First-principles data

Mg-substituted wurtzite ZnO (33.3% cation-site substitution), (0001)-oriented film at -3% biaxial strain, single Zn$_{32}$Mg$_{16}$O$_{48}$ special quasirandom structure by DFT (r2SCAN) (remark: not checked against measurements) => electromechanical coupling kt² 5.2 %
a-TiO$_2$, reaction Ti-O + H2 → Ti-H + H-O of one molecule with one Ti-O bond, for one representative 1.92 Å Ti–O bond, attacked Ti coordinated by 6 O, leaving O by 3 Ti, at 97° and 155° to the breaking bond by r2SCAN+rVV10 (remark: a learned potential made the glass; reducing the cations instead may be far more favourable; the attacked bond doesn't fully break) => zero-point correction to the reaction energy (from the free gas and the empty glass) 0.26 eV
CSi in F$\bar{4}$3m, B substituting for C at the (111) coherent twin boundary, rotation-type twin, total supercell charge -1 by PBEsol on r2SCAN geometries (remark: not checked against measurements) => segregation energy (on the site nearest the fault plane, negative if bound, from the side of the polar fault on which the guest's energy is lower) 0.094 eV, segregation energy (on the lowest site near the fault, negative if bound, from the side of the polar fault on which the guest's energy is lower) -0.034 eV
vacancy of Zr in free-standing monolayer ZrNCl (β) by r2SCAN+rVV10+SOC (remark: such values missed their lab check) => transition level above valence band (+2/+1) 0.00 eV, transition level below conduction band (+2/+1) 2.19 eV, transition level relative to the vacuum level (+2/+1) -6.94 eV, transition level above valence band (+1/0) 0.50 eV, transition level below conduction band (+1/0) 1.69 eV, transition level relative to the vacuum level (+1/0) -6.45 eV
Sc:AlN (layered hexagonal, held planar, 25 cat.% Sc, full dopant columns along [0001]), variable-cell relaxation to zero stress, Al$_{36}$Sc$_{12}$N$_{48}$ supercell by r2SCAN+rVV10 => effective coordination number of Al 4.5, mean bond length of Al 1.964 Å, effective coordination number of Sc 4.9, mean bond length of Sc 2.098 Å, effective coordination number of N 4.5, mean bond length of N 1.994 Å
gas-phase electron-impact dissociative ionization e + MoSF → MoF⁺ + S + 2e by PBE0-D3(BJ)//ωB97X-D3(BJ) (remark: not checked against measurements) => thermochemical threshold energy at 0 K 12.53 eV
CH$_2$C(C)O* + O* -> CHC(C)O* + OH* on Rh (211) by RPBE//rev-vdW-DF2 => activation barrier from the separately adsorbed reactants 1.95 eV
reaction Co(acac)* + O* → Co* + CH3C(O)2CHC(CH3)O* on Co(0001), acac: acetylacetonate by RPBE//rev-vdW-DF2 (remark: only an estimate, as no saddle converged) => activation barrier from the separately adsorbed reactants 1.38 eV
CH3C(CH)O adsorbed on Ru(0001) by rev-vdW-DF2 (remark: this method missed its lab check) => formation energy (against CH4(g), H2O(g) and H2(g)) 2.05 eV
H/Si$_{0.5}$Ge$_{0.5}$(100)-(2×1) with two H per dimer (one on each atom), gain peak (mostly the rock of CH3 bonded to N; the higher in wavenumber of 2 such) in the infrared difference spectrum (after less before, reacting groups only, field normal to the surface, 20 cm-1 line width) of the step Si-H* + Hf(NMe2)4 → Si-Hf(NMe2)3* + HNMe2, simulation cell of 1.2 nm² by r2SCAN+rVV10 (remark: not checked against measurements; this method's intensities are noisy on Si and Ge, and weak ones by twofold or more; one random arrangement of the alloy; the product may have lower forms) => infrared intensity gained (per cell, as that of one line of the same height) 11 km/mol
Σ5 (210)[001] symmetric tilt grain boundary in bcc Ta by DFT (r2SCAN) (remark: this method missed its lab check; may include another fault beside the boundary; may depend on the cell's size) => grain boundary energy 1.432 J/m², excess volume per area 0.26 Å
polar orthorhombic (Pca21) Hf$_{0.5}$Zr$_{0.5}$O$_2$ with Cd on 9.38% of the cation sites and compensating vacancies on 4.69% of the O sites, zero external stress, one Zr$_{15}$Hf$_{14}$Cd$_3$O$_{61}$ SQS supercell, one domain, index 1 for the long axis and 3 for the polar axis, pointing along P relative to fluorite by DFT (r2SCAN) (remark: not checked against measurements; the polar phase is strongly distorted; a more distorted form of the stress-free polar phase is lower; functionals disagree widely) => piezoelectric constant e33 -0.74 C/m²